{"formula": "Fr2TlInCl6", "sg": "Fm-3m", "xc": "r2SCAN", "volume [Å³ per atom]": 34.5}